According to PBEsol ΔSCF on r2SCAN+rVV10 geometries, a surface Al atom (bonded to 4 O, and to F of the adsorbate; 1.4 Å below the adsorbate-free surface's top heavy atom) beside reacted MoF6 (split into F5MoO (with O from the slab, with no bond to the surface) and F (on Al)) on Al2O3 (amorphous, 7.2 surface OH per nm²) (coverage 0.90 per nm²) (remark: its lab check passed, but had no case like this; one small patch, and a learned potential made the glass; the surface is metastable, as it has a lower form; includes a rearrangement of the slab; its calibration, in a metal, may not carry over; other products may be lower) has an Al 2p3/2 core-electron binding energy (CEBE) from the adsorbate-free substrate's vacuum level on a scale anchored to one measured line of 79.29 eV.

According to RPBE ΔSCF on r2SCAN+rVV10 geometries, a surface Al atom (bonded to 6 Ni and 4 Al, and to N of the adsorbate; 0.1 Å above the adsorbate-free surface's top heavy atom; one of 2 alike) beside intact adsorbed NH on bare NiAl (110) substrate (coverage 1.08 per nm²) (remark: its lab check passed, but had no case like this; its calibration, in a metal, may not carry over) has a BE(Al 2p3/2) relative to the Fermi edge with single-line experimental calibration of 72.63 eV.

At the r2SCAN ΔSCF on r2SCAN+rVV10 geometries level, a surface Al atom (bonded to 6 Ru and 3 Al, and to C and W of the adsorbate; 0.1 Å below the adsorbate-free surface's top heavy atom) beside intact adsorbed W(CO)6 on bare RuAl (110) substrate (coverage 1.00 per nm²) (remark: its lab check passed, but had no case like this; its calibration, in a metal, may not carry over; at best metastable, as a reacted form is lower) shows a BE(Al 2p3/2) relative to the Fermi edge with single-line experimental calibration of 72.21 eV.

At the r2SCAN ΔSCF on r2SCAN+rVV10 geometries level, a surface Al atom (bonded to 9 Al, and to Cl of the adsorbate; 0.2 Å above the adsorbate-free surface's top heavy atom) beside reacted SiH2Cl2 (split into ClH2Si (on Al) and Cl (on Al)) on bare Al(111) (coverage 0.91 per nm²) (remark: its lab check passed, but had no case like this; other products may be lower) shows a BE(Al 2p3/2) relative to the Fermi edge with single-line experimental calibration of 73.02 eV, an Al 2p3/2 CLS relative to the substrate component of 0.36 eV, a ΔBE_initial(Al 2p3/2) vs. substrate peak of 0.42 eV and a core-hole screening contribution to the Al 2p3/2 BE shift relative to the substrate signal of -0.06 eV.